{"formula": "β-gallium sesquioxide", "sg": "C2/m, monoclinic", "case": "O interstitial, spin-1/2 center with charge +1 and roughly C1 symmetry", "xc": "r²SCAN on HSE06 geometries", "total spin population on the Ga atoms [electrons]": -0.01, "total spin population on the O atoms [electrons]": 1.01}
{"formula": "reaction Mo(N(CH3)2)* + O* → Mo(CH3NCH2)* + OH* on Mo(111)", "xc": "RPBE//rev-vdW-DF2", "activation barrier with respect to the separately adsorbed reactants [eV]": 1.04}
{"formula": "amorphous SiO2 with 2.1 OSiMe3 and 2.1 OH per nm²", "case": "C atom (in C2H4O2; bonded to 2 O and C, and to C of the surface) of reacted acetic acid (turned into C3H7O2 (with CH3 from the slab, on Si)), adsorption density 0.69 nm⁻²", "xc": "r²SCAN+rVV10", "remark": "one small patch, and a learned potential made the glass; the surface is metastable, as it has a lower form; other products may be lower", "min. C-O bond distance [Å]": 1.41, "maximum bond distance r_max(C–O) [Å]": 1.43, "carbon–carbon bond length [Å]": 1.52, "bond length from adsorbate C to surface C [Å]": 1.52, "z − z(top heavy atom of the adsorbate-free surface) [Å]": 0.0}
{"formula": "NbOI2-type NbOBr2 monolayer", "case": "at +4% biaxial strain, in a form with the cell's two metals shifted opposite ways, on the polar form's lattice", "xc": "LDA", "remark": "not checked against measurements", "E_rel (reference: polar structure) [meV per 8-atom cell]": 12.05}
{"formula": "Σ7 (111) twist grain boundary in fcc Ag", "xc": "PBEsol", "remark": "not checked against measurements", "work of separation (W_sep) [J/m^2]": 1.78}
{"formula": "the aqueous cleavage of the Si-Si bond of SiH(SiH3)(OH)-SiH3 (a cluster model of silicon) by acid hydrolysis with H3O⁺", "case": "3 further explicit waters, etchant at 1 mol/L, associative path", "xc": "DLPNO-CCSD(T)/CBS//B3LYP-D4 plus ωB97M-V/SMD solvation", "remark": "this method missed its lab check; a structure keeps a stray imaginary mode; probably too high, as the hydronium must stay beside the bond", "Gibbs free energy of the intermediate (adduct) relative to the separated reactants at 25 °C [kJ mol⁻¹]": 49.8}
{"formula": "low-density a-InGaZnO4 model with ρ = 5.24 g·cm⁻³", "case": "O atom (bonded to 2 In and 1 Ga; 3.48 Å from the defect) at interstitial H (charge -1; as a hydroxyl; nearest metals Ga at 2.5 Å, In at 2.6 Å, In at 2.9 Å, Ga at 2.9 Å and In at 3.0 Å)", "xc": "r2SCAN", "remark": "not checked against measurements; a learned potential made the glass; metals trap two of the electrons, and in HSE06 such forms are almost never as stable as charge +1; includes a lasting rearrangement of the glass; without the cell's charged background, about 0.2 eV higher per unit of positive charge; with the core hole its sign may differ", "initial-state contribution to the O 1s binding energy shift from the average over O atoms in the defect-free film [eV]": -0.39, "initial-state oxygen 1s core-electron binding energy minus that of the same atom without the defect [eV]": 0.03}
{"formula": "amorphous indium gallium zinc oxide (In:Ga:Zn = 5:1:3 in atomic ratio) with interstitial hydrogen", "case": "number of atoms: 168, sample index: 3", "xc": "HSE06 (relaxed in HSE06) + transition-state theory with r²SCAN prefactors", "remark": "a learned potential made the glass; the activation energy is too high, to judge by measurements", "activation energy for defect diffusion (charge +1, 100–400 °C) [eV]": 1.21, "log10 of the Arrhenius prefactor of the diffusivity in cm²/s for charge +1 between 100 and 400 °C": -2.0}
{"formula": "gaseous Nb(NtBu)H2⁻", "case": "triplet, anion of: (tert-butylimido)dihydridoniobium", "xc": "ωB97X-D3(BJ)", "ZPVE [eV]": 3.667}
{"formula": "amorphous indium gallium zinc oxide with an atomic ratio of In:Ga:Zn = 2:1:1", "case": "O atom (bonded to 3 In and 1 Ga; 2.95 Å from the defect) at interstitial H (charge +1; as a hydroxyl; nearest metals In at 2.6 Å, Ga at 2.6 Å, In at 2.7 Å, Ga at 2.8 Å and In at 2.8 Å)", "xc": "r2SCAN", "remark": "such values missed their lab check; a learned potential made the glass", "¹⁷O C_Q [MHz]": -2.86, "EFG asymmetry parameter η": 0.17}
{"formula": "hydroxylated m-HfO2(-111) slab with 2.3 singly coordinated and 2.3 bridge-bonded OH groups per nm² of surface", "case": "W atom (bonded to 6 C) of intact adsorbed W(CO)6, adsorption density 0.76 nm⁻²", "xc": "HSE06 ΔSCF on r²SCAN+rVV10 geometries", "remark": "its lab check passed, but had no case like this; its calibration, in a metal, may not carry over; a bond of the surface opens; less sure for a transition metal in a compound", "W 4f7/2 BE (vs. E_vac of the adsorbate-free surface, one-point calibration to experiment) [eV]": 36.57}
{"formula": "NbP", "sg": "I41md", "case": "free-standing 0.44 nm thick (112) film, 4 atomic layers, unlike faces with the top one Nb-terminated", "xc": "RPBE on rescaled r²SCAN geometries", "Fermi-level density of states D(E_F) after broadening (E_F lying in the energy gap) [states/(eV atom)]": 0.104}
{"formula": "an O vacancy in amorphous In-Ga oxide (In:Ga = 1:5)", "case": "180-atom sample no. 3", "xc": "DD-PBE0 + transition-state theory with r²SCAN prefactors", "remark": "a learned potential made the glass; not checked against measurements; corrected for the glass's own relaxation", "lg(D / cm² s⁻¹) at 100 °C for q = +2": -27.0, "lg(D / cm² s⁻¹) at 200 °C for q = +2": -21.6, "lg(D / cm² s⁻¹) at 300 °C for q = +2": -18.1, "lg(D / cm² s⁻¹) at 400 °C for q = +2": -15.6}
{"formula": "B4 zinc monoxide", "case": "Zn monovacancy paired with substitutional Cu on the Zn site, charge 0, spin 3/2, about C1 symmetry, nucleus: Cu with 4 O at 1.82 to 1.94 Å, part of the defect and with the most spin", "xc": "r²SCAN on HSE06 geometries", "remark": "not checked against measurements; another electronic state than HSE06's; sensitive to the k-mesh; rough, as it's sensitive to the k-mesh", "⁶³Cu quadrupole coupling constant C_Q [MHz]": 32.1}
{"formula": "Dy:ZrO2 in the antipolar Pbca phase, 12.5 cation% Dy, with compensating V_O on 3.12% of O sites", "case": "unstressed, disorder represented by a single Zr28Dy4O62 quasirandom cell", "xc": "r2SCAN", "remark": "not checked against measurements; a more distorted form of the stress-free polar phase is lower", "energy relative to the polar orthorhombic Pca2_1 phase [meV per formula unit]": -14.1}
{"formula": "AlN(0001) with 75% of the surface Al atoms bearing NH2 and 25% bearing NH3", "case": "reaction MoO2Br2 → MoO2Br2* (in which the surface's N-H bond parts), supercell area of 1.00 nm²", "xc": "rev-vdW-DF2//r²SCAN+rVV10", "remark": "not checked against measurements; the polar slab has an unscreened field", "reaction energy before product desorption, relative to the separated reactants, with the surface annealed [eV]": -0.54}
{"formula": "rutile magnesium difluoride", "case": "substitutional O on the F site", "xc": "r²SCAN with HSE06 band edges", "remark": "this method missed its lab check", "lowest stable charge state q [e]": -1}
{"formula": "HF attack on a Si(OSiH3)3-OSiH3 cluster representing SiO2 with Si–O bond rupture in aqueous medium", "case": "associative pathway, 3 additional explicit waters, etchant concentration 1 mol/L", "xc": "r²SCAN-D4/SMD//B3LYP-D4", "remark": "this method missed its lab check", "reactant-complex free energy at 25 °C, referenced to the free reactants [kJ mol⁻¹]": 32.6, "relative Gibbs energy of TS1 (Si-F bond forming and H transfer, 25 °C, separated reactants taken as zero) [kJ mol⁻¹]": 60.2, "free-energy difference at 25 °C (first intermediate, an adduct, minus separated reactants) [kJ mol⁻¹]": 56.9, "Gibbs energy ΔG of the 2nd intermediate (addition complex) relative to the infinitely separated reactants at 25 °C [kJ mol⁻¹]": 50.8, "relative free energy of the product complex (PC) at 25 °C, with the sum of the isolated reactants set to zero [kJ mol⁻¹]": 31.0}
{"formula": "CuAu-I ordered InGaAs2", "sg": "P-4m2, tetragonal", "case": "In monovacancy, μ_tot(q = -1) = 2 μB, μ_tot(q = -2) = 1 μB", "xc": "DD-r²SCAN + one-dimensional multiphonon theory with HSE06 coupling", "remark": "from an extrapolated curve; other routes probably dominate; such values missed their lab check badly, and real capture can be far faster", "direct NMP hole capture cross section, 300 K, charge state -2 [cm²]": 1.6e-17}
{"formula": "MFM capacitor at V = 0 (film: Pca21 Hf0.5Zr0.5O2 (001), both electrodes: TiN (111) with Ti termination)", "case": "8 cation planes thick, ordered alloy, rock-salt TiN strained to fit the film, abrupt single-domain model, polarization counted from cubic fluorite, with 1/2 O removed for each outermost cation at its top interface, polarized away from the top interface", "xc": "r²SCAN+rVV10", "remark": "not checked against measurements; the film became distorted at an interface; the reference film became distorted at an interface; includes any change in the interface's reconstruction", "energy relative to the stoichiometric interface (O2 reference at 0 K, uncorrected) [eV per O removed]": 5.74}
{"formula": "adsorbed CH3CC(O)CHC on Ru(0001)", "xc": "optB88-vdW//rev-vdW-DF2", "remark": "the same calculation in rev-vdW-DF2 missed its lab check", "ΔE_form with CH4, H2O and H2 gases as the energy reference [eV]": 4.77}
{"formula": "amorphous In-Ga-Zn oxide (In:Ga:Zn = 3:1:2)", "case": "O atom (neighbours Ga at 1.79 Å (which has 4 O), Zn at 1.94 Å (4 O), Zn at 2.05 Å (4 O)), defect-free, quenched sample 4", "xc": "LAK ΔSCF on r²SCAN geometries", "remark": "not checked against measurements; a learned potential made the glass", "O 1s XPS binding energy shift vs. the mean over O atoms in the defect-free film [eV]": 0.11}
{"formula": "wurtzite GaN", "sg": "P63mc", "case": "Ag on Ga's site, in its lowest form at each charge", "xc": "HSEsol", "remark": "not checked against measurements", "minimum eigenvalue of the elastic dipole tensor P(q = -1), electron chemical potential at the VBM (positive for a defect that expands the host) [eV]": 8.1, "middle principal elastic dipole moment at charge -1, Fermi level at VBM (sign convention: positive expands the crystal) [eV]": 10.8, "largest elastic dipole eigenvalue at charge -1, Fermi energy at the valence-band maximum (positive if the lattice expands) [eV]": 10.8}
{"formula": "CH3N adsorbed on the (110) facet of Mo3Si with Si as the terminating layer", "xc": "optB88-vdW//rev-vdW-DF2", "remark": "the same calculation in rev-vdW-DF2 missed its lab check", "ΔE_form with CH4, NH3 and H2 gases as the energy reference [eV]": 0.31}